{"formula": "Rb2CdCl2Br2", "sg": "I4/mmm", "xc": "r²SCAN+D4", "volume per atom [Å³/atom]": 33}
{"formula": "HfPd5Si", "sg": "Cmmm", "xc": "PET-OMAD-S (machine-learned potential)", "volume per atom [Å³/atom]": 15}
{"formula": "HNiOCl", "sg": "R3m", "xc": "SevenNet-l3i5 (machine-learned potential)", "volume per atom [Å³/atom]": 13}
{"formula": "Zr2TiGa2", "sg": "P4/mbm", "xc": "PBEsol", "volume per atom [Å³/atom]": 18}